First-principles data

With r2SCAN, we obtain for rhombohedral B2PSb in R3m, No. 160 (+1% uniaxial strain along [11-20]) an atomic volume of 14.9 Å³ per atom.

Calculations on tetragonal GaPdY2 in P4/mmm, No. 123 with PBEsol yield an atomic volume of 21.4 Å³ per atom.